Computed values

We ran r2SCAN on an O atom (bonded to 2 In and 2 Zn; 2.79 Å from the defect) at interstitial H (charge -1; as a hydroxyl; nearest metals Zn at 2.4 Å, Zn at 2.5 Å, In at 2.7 Å, Zn at 2.8 Å and Zn at 3.3 Å) in amorphous In-Ga-Zn oxide (In:Ga:Zn = 1:1:2) (remark: not checked against measurements; a learned potential made the glass; metals trap two of the electrons, and in HSE06 such forms are almost never as stable as charge +1; includes a lasting rearrangement of the glass; without the cell's charged background, about 0.2 eV higher per unit of positive charge; with the core hole its sign may differ) and found that its O 1s binding energy shift in the initial-state approximation, relative to the O mean in the pristine film is 0.55 eV and its initial-state contribution to the O 1s binding energy shift, referenced to the same atom with no defect present is 0.05 eV.
We ran r2SCAN on an O atom (bonded to 2 In, 1 Ga and 1 Zn; 3.26 Å from the defect) at interstitial H (charge +1; as a hydroxyl; nearest metals Zn at 2.5 Å, Ga at 2.5 Å, In at 2.6 Å, In at 3.4 Å and In at 3.4 Å) in a-InGaZnO4 (remark: not checked against measurements; a learned potential made the glass; without the cell's charged background, about 0.2 eV higher per unit of positive charge; with the core hole its sign may differ) and found that its O 1s binding energy shift in the initial-state approximation, relative to the O mean in the pristine film is 0.17 eV and its initial-state contribution to the O 1s binding energy shift, referenced to the same atom with no defect present is 0.01 eV.
We ran r2SCAN on an O atom (neighbours Ga at 1.86 Å (which has 4 O), Zn at 1.91 Å (4 O), Zn at 1.93 Å (4 O); 2.41 Å from the defect) at interstitial H (charge -1; as H on metal; nearest metals Zn at 1.6 Å, Zn at 1.6 Å, Zn at 2.6 Å, Zn at 2.8 Å and Zn at 3.5 Å) in non-crystalline Ga-Zn oxide of metal composition Ga:Zn = 1:2 (remark: not checked against measurements; a learned potential made the glass; usually not the lowest form at this charge; includes a lasting rearrangement of the glass; without the cell's charged background, about 0.2 eV higher per unit of positive charge; with the core hole its sign may differ) and found that its O 1s binding energy shift in the initial-state approximation, relative to the O mean in the pristine film is -0.21 eV and its initial-state contribution to the O 1s binding energy shift, referenced to the same atom with no defect present is -0.62 eV.
When an O atom (bonded to 1 In, 1 Ga and 1 Zn; 2.51 Å from the defect) at interstitial H (charge -1; as a hydroxyl; nearest metals Zn at 2.3 Å, In at 2.6 Å, In at 2.7 Å, In at 3.0 Å and In at 3.0 Å) in a-InGaZnO (In:Ga:Zn = 2:1:1) is calculated with r2SCAN (remark: not checked against measurements; a learned potential made the glass; it may ionize in a larger cell; metals trap two of the electrons, and in HSE06 such forms are almost never as stable as charge +1; without the cell's charged background, about 0.2 eV higher per unit of positive charge; with the core hole its sign may differ), the O 1s binding energy shift in the initial-state approximation, relative to the O mean in the pristine film is -0.20 eV and the initial-state contribution to the O 1s binding energy shift, referenced to the same atom with no defect present is 0.01 eV.
When an O atom (bonded to 3 In and 1 Zn; 2.90 Å from the defect) at an O vacancy holding one H (charge +1; as H on metal; the missing O was bonded to 3 In and 1 Ga; nearest metals In at 1.9 Å, In at 2.5 Å, In at 2.6 Å, Ga at 2.7 Å and Zn at 3.0 Å) in a-InGaZnO (In:Ga:Zn = 1:2:1) is calculated with r2SCAN (remark: not checked against measurements; a learned potential made the glass; includes a lasting rearrangement of the glass; without the cell's charged background, about 0.2 eV higher per unit of positive charge; with the core hole its sign may differ), the O 1s binding energy shift in the initial-state approximation, relative to the O mean in the pristine film is 0.08 eV and the initial-state contribution to the O 1s binding energy shift, referenced to the same atom with no defect present is -0.18 eV.
We ran r2SCAN on an O atom (bonded to 3 In and 1 Zn; 3.81 Å from the defect) at interstitial H (charge +1; as a hydroxyl; nearest metals In at 2.4 Å, In at 2.5 Å, In at 2.6 Å, In at 2.8 Å and In at 3.3 Å) in non-crystalline In-Zn oxide of metal composition In:Zn = 5:1 (remark: not checked against measurements; a learned potential made the glass; without the cell's charged background, about 0.2 eV higher per unit of positive charge; with the core hole its sign may differ) and found that its O 1s binding energy shift in the initial-state approximation, relative to the O mean in the pristine film is -0.15 eV and its initial-state contribution to the O 1s binding energy shift, referenced to the same atom with no defect present is 0.05 eV.
We ran r2SCAN on an O atom (bonded to 1 In and 3 Zn; 4.00 Å from the defect) at interstitial H (charge -1; as a hydroxyl; nearest metals Zn at 2.3 Å, Zn at 2.4 Å, In at 2.7 Å, Zn at 2.7 Å and Zn at 2.8 Å) in non-crystalline In-Zn oxide of metal composition In:Zn = 1:3 (remark: not checked against measurements; a learned potential made the glass; it may ionize in a larger cell; metals trap two of the electrons, and in HSE06 such forms are almost never as stable as charge +1; without the cell's charged background, about 0.2 eV higher per unit of positive charge; with the core hole its sign may differ) and found that its O 1s binding energy shift in the initial-state approximation, relative to the O mean in the pristine film is -0.04 eV and its initial-state contribution to the O 1s binding energy shift, referenced to the same atom with no defect present is -0.06 eV.
We ran r2SCAN on an O atom (bonded to 1 In, 1 Ga and 1 Zn; 3.52 Å from the defect) at interstitial H (charge -1; as a hydroxyl; nearest metals Zn at 2.3 Å, In at 2.5 Å, Ga at 2.6 Å, In at 2.8 Å and In at 3.4 Å) in a-InGaZnO (In:Ga:Zn = 3:2:1) (remark: not checked against measurements; a learned potential made the glass; it may ionize in a larger cell; metals trap two of the electrons, and in HSE06 such forms are almost never as stable as charge +1; without the cell's charged background, about 0.2 eV higher per unit of positive charge; with the core hole its sign may differ) and found that its O 1s binding energy shift in the initial-state approximation, relative to the O mean in the pristine film is -0.27 eV and its initial-state contribution to the O 1s binding energy shift, referenced to the same atom with no defect present is 0.14 eV.
When an O atom (bonded to 3 Ga; 3.42 Å from the defect) at an O vacancy holding two H (charge +2; as one H on metal and a hydroxyl; the missing O was bonded to 3 Ga; nearest metals Ga at 2.0 Å, Ga at 2.2 Å, Ga at 2.6 Å, Ga at 3.2 Å and Ga at 3.4 Å) in non-crystalline In-Ga oxide of metal composition In:Ga = 1:5 is calculated with r2SCAN (remark: not checked against measurements; a learned potential made the glass; without the cell's charged background, about 0.2 eV higher per unit of positive charge; with the core hole its sign may differ), the O 1s binding energy shift in the initial-state approximation, relative to the O mean in the pristine film is -0.19 eV and the initial-state contribution to the O 1s binding energy shift, referenced to the same atom with no defect present is 0.10 eV.
We ran r2SCAN on an O atom (bonded to 2 Ga and 1 Zn; to 3 Ga and 1 Zn without the defect; 3.11 Å from the defect) at an O vacancy holding one H (charge +1; as H on metal; the missing O was bonded to 2 In, 1 Ga and 1 Zn; nearest metals In at 2.1 Å, In at 2.2 Å, Ga at 2.2 Å, Zn at 2.6 Å and Zn at 3.6 Å) in a-InGaZnO (In:Ga:Zn = 1:3:2) (remark: not checked against measurements; a learned potential made the glass; without the cell's charged background, about 0.2 eV higher per unit of positive charge; with the core hole its sign may differ) and found that its O 1s binding energy shift in the initial-state approximation, relative to the O mean in the pristine film is 0.18 eV and its initial-state contribution to the O 1s binding energy shift, referenced to the same atom with no defect present is 0.06 eV.
When an O atom (neighbours Ga at 1.86 Å (which has 4 O), In at 2.06 Å (5 O), In at 2.15 Å (5 O)) in a-InGaZnO (In:Ga:Zn = 1:4:1) (defect-free, quenched sample 1) is calculated with r2SCAN (remark: not checked against measurements; a learned potential made the glass), the O 1s binding energy shift in the initial-state approximation, relative to the O mean in the pristine film is 0.12 eV.
When an O atom (bonded to 1 In and 2 Ga; 2.84 Å from the defect) at an O vacancy holding one H (charge +1; as H on metal; the missing O was bonded to 2 In, 1 Ga and 1 Zn; nearest metals Ga at 1.8 Å, In at 2.1 Å, Zn at 2.5 Å, In at 2.5 Å and In at 3.6 Å) in a-InGaZnO (In:Ga:Zn = 2:3:1) is calculated with r2SCAN (remark: not checked against measurements; a learned potential made the glass; without the cell's charged background, about 0.2 eV higher per unit of positive charge; with the core hole its sign may differ), the O 1s binding energy shift in the initial-state approximation, relative to the O mean in the pristine film is 0.70 eV and the initial-state contribution to the O 1s binding energy shift, referenced to the same atom with no defect present is 0.16 eV.
When an O atom (bonded to 3 In; 3.61 Å from the defect) at an O vacancy holding two H (charge +2; as one H on metal and a hydroxyl; the missing O was bonded to 4 In; nearest metals In at 2.1 Å, In at 2.2 Å, In at 2.7 Å, In at 3.1 Å and In at 3.5 Å) in non-crystalline In-Zn oxide of metal composition In:Zn = 2:1 is calculated with r2SCAN (remark: not checked against measurements; a learned potential made the glass; without the cell's charged background, about 0.2 eV higher per unit of positive charge; with the core hole its sign may differ), the O 1s binding energy shift in the initial-state approximation, relative to the O mean in the pristine film is -0.26 eV and the initial-state contribution to the O 1s binding energy shift, referenced to the same atom with no defect present is 0.20 eV.
We ran r2SCAN on an O atom (bonded to 2 In and 1 Ga; 3.88 Å from the defect) at interstitial H (charge -1; as a hydroxyl; nearest metals Ga at 2.3 Å, In at 2.5 Å, In at 2.8 Å, In at 3.1 Å and In at 3.4 Å) in non-crystalline In-Ga oxide of metal composition In:Ga = 1:1 (remark: not checked against measurements; a learned potential made the glass; metals trap two of the electrons, and in HSE06 such forms are almost never as stable as charge +1; includes a lasting rearrangement of the glass; without the cell's charged background, about 0.2 eV higher per unit of positive charge; with the core hole its sign may differ) and found that its O 1s binding energy shift in the initial-state approximation, relative to the O mean in the pristine film is -0.42 eV and its initial-state contribution to the O 1s binding energy shift, referenced to the same atom with no defect present is -0.04 eV.
When an O atom (bonded to 1 Ga and 2 Zn; 2.96 Å from the defect) at an O vacancy holding one H (charge -1; as H on metal; the missing O was bonded to 1 Ga and 2 Zn; nearest metals Zn at 1.6 Å, Zn at 1.7 Å, Zn at 2.1 Å, Zn at 2.2 Å and Zn at 3.3 Å) in amorphous In-Ga-Zn oxide (In:Ga:Zn = 1:1:4) is calculated with r2SCAN (remark: not checked against measurements; a learned potential made the glass; it may ionize in a larger cell; metals trap two of the electrons, and in HSE06 such forms are almost never as stable as charge +1; includes a lasting rearrangement of the glass; without the cell's charged background, about 0.2 eV higher per unit of positive charge; with the core hole its sign may differ), the O 1s binding energy shift in the initial-state approximation, relative to the O mean in the pristine film is -0.44 eV and the initial-state contribution to the O 1s binding energy shift, referenced to the same atom with no defect present is 0.15 eV.
When an O atom (bonded to 4 In; 3.41 Å from the defect) at an O vacancy (charge +2; the missing O was bonded to 3 In; nearest metals In at 2.2 Å, In at 2.6 Å, In at 2.7 Å, In at 3.4 Å and In at 3.7 Å) in a-In2O3 is calculated with r2SCAN (remark: not checked against measurements; a learned potential made the glass; includes a lasting rearrangement of the glass; without the cell's charged background, about 0.2 eV higher per unit of positive charge; with the core hole its sign may differ), the O 1s binding energy shift in the initial-state approximation, relative to the O mean in the pristine film is 0.51 eV and the initial-state contribution to the O 1s binding energy shift, referenced to the same atom with no defect present is 0.27 eV.
When an O atom (bonded to 3 Ga; 3.68 Å from the defect) at an O vacancy holding one H (charge +1; as H on metal; the missing O was bonded to 3 Ga; nearest metals Ga at 1.8 Å, Ga at 1.9 Å, Ga at 2.4 Å, Ga at 3.3 Å and Ga at 3.6 Å) in a-Ga2O3 is calculated with r2SCAN (remark: not checked against measurements; a learned potential made the glass; without the cell's charged background, about 0.2 eV higher per unit of positive charge; with the core hole its sign may differ), the O 1s binding energy shift in the initial-state approximation, relative to the O mean in the pristine film is -0.45 eV and the initial-state contribution to the O 1s binding energy shift, referenced to the same atom with no defect present is 0.01 eV.
When an O atom (bonded to 2 In and 1 Ga; 3.54 Å from the defect) at interstitial H (charge +1; as a hydroxyl; nearest metals In at 2.6 Å, In at 2.7 Å, In at 2.8 Å, In at 2.9 Å and In at 3.0 Å) in amorphous In-Ga oxide (In:Ga = 3:1) is calculated with r2SCAN (remark: not checked against measurements; a learned potential made the glass; includes a lasting rearrangement of the glass; without the cell's charged background, about 0.2 eV higher per unit of positive charge; with the core hole its sign may differ), the O 1s binding energy shift in the initial-state approximation, relative to the O mean in the pristine film is 0.03 eV and the initial-state contribution to the O 1s binding energy shift, referenced to the same atom with no defect present is 0.11 eV.
We ran r2SCAN on an O atom (bonded to 2 In and 1 Zn; to 2 In and 2 Zn without the defect; 3.08 Å from the defect) at an O vacancy (charge +2; the missing O was bonded to 2 In and 1 Ga; nearest metals In at 2.2 Å, In at 2.5 Å, Ga at 3.0 Å, Ga at 3.1 Å and In at 3.3 Å) in amorphous In-Ga-Zn oxide (In:Ga:Zn = 3:1:2) (remark: not checked against measurements; a learned potential made the glass; includes a lasting rearrangement of the glass; without the cell's charged background, about 0.2 eV higher per unit of positive charge; with the core hole its sign may differ) and found that its O 1s binding energy shift in the initial-state approximation, relative to the O mean in the pristine film is -0.15 eV and its initial-state contribution to the O 1s binding energy shift, referenced to the same atom with no defect present is 0.07 eV.
When an O atom (bonded to 3 In and 1 Zn; 2.74 Å from the defect) at interstitial H (charge +1; as a hydroxyl; nearest metals Zn at 2.2 Å, Zn at 2.4 Å, Zn at 2.5 Å, In at 2.6 Å and In at 2.7 Å) in amorphous In-Zn oxide (In:Zn = 1:1) is calculated with r2SCAN (remark: not checked against measurements; a learned potential made the glass; includes a lasting rearrangement of the glass; without the cell's charged background, about 0.2 eV higher per unit of positive charge; with the core hole its sign may differ), the O 1s binding energy shift in the initial-state approximation, relative to the O mean in the pristine film is 0.45 eV and the initial-state contribution to the O 1s binding energy shift, referenced to the same atom with no defect present is 0.04 eV.
We ran r2SCAN on an O atom (bonded to 2 Ga and 1 Zn; 2.60 Å from the defect) at an O vacancy holding one H (charge +1; as H on metal; the missing O was bonded to 2 Ga and 2 Zn; nearest metals Ga at 1.8 Å, Zn at 2.0 Å, Ga at 2.5 Å, Zn at 2.7 Å and Zn at 2.9 Å) in non-crystalline Ga-Zn oxide of metal composition Ga:Zn = 1:1 (remark: not checked against measurements; a learned potential made the glass; without the cell's charged background, about 0.2 eV higher per unit of positive charge; with the core hole its sign may differ) and found that its O 1s binding energy shift in the initial-state approximation, relative to the O mean in the pristine film is 0.06 eV and its initial-state contribution to the O 1s binding energy shift, referenced to the same atom with no defect present is 0.05 eV.
When an O atom (bonded to 2 In, 1 Ga and 1 Zn; 2.77 Å from the defect) at an O vacancy holding one H (charge -1; as H on metal; the missing O was bonded to 1 In, 1 Ga and 2 Zn; nearest metals Zn at 1.6 Å, In at 2.0 Å, In at 2.2 Å, Zn at 2.3 Å and Ga at 3.0 Å) in a-InGaZnO (In:Ga:Zn = 4:2:3) is calculated with r2SCAN (remark: not checked against measurements; a learned potential made the glass; it may ionize in a larger cell; metals trap two of the electrons, and in HSE06 such forms are almost never as stable as charge +1; without the cell's charged background, about 0.2 eV higher per unit of positive charge; with the core hole its sign may differ), the O 1s binding energy shift in the initial-state approximation, relative to the O mean in the pristine film is 0.22 eV and the initial-state contribution to the O 1s binding energy shift, referenced to the same atom with no defect present is -0.25 eV.